{"formula": "Ce3PtZrO9", "sg": "Fmmm, No. 69", "case": "(133)-oriented surface", "xc": "DFT (r2SCAN)", "adsorption energy of NH3 on a metal or metalloid ion [eV]": -2.33}
{"formula": "YPtAsO6", "sg": "P-31c", "case": "(10-12) surface, on: cation", "xc": "DFT (r2SCAN)", "adsorption energy of NH3 on a metal or metalloid ion [eV]": -2.41}
{"formula": "Pt2AuCrO6", "sg": "C2/m", "case": "(001) surface, on: cation", "xc": "r²SCAN+U", "adsorption energy of NH3 on a metal or metalloid ion [eV]": -2.30}
{"formula": "Nb2O5", "sg": "C2/c", "case": "(111) surface, on: cation", "xc": "DFT (r2SCAN)", "adsorption energy of NH3 on a metal or metalloid ion [eV]": -1.57}
{"formula": "AgAuV2O6", "sg": "Cmcm", "case": "(010) surface, on: cation", "xc": "r²SCAN+U", "adsorption energy of NH3 on a metal or metalloid ion [eV]": -0.79}